Task: estimate the rev-vdW-DF2 result for Ti(CH3)Cp adsorbed on Si/Ti-terminated C54-TiSi2(131) (axes a < b < c).
Answer: shortest bond from adsorbate Ti to surface Si 2.56 Å, shortest bond from adsorbate Ti to surface Ti 2.92 Å, shortest bond from adsorbate C to surface Ti 2.22 Å, shortest bond from adsorbate H to surface Ti 2.06 Å, longest Ti-C bond length within the adsorbate 2.39 Å and longest C-C bond length within the adsorbate 1.44 Å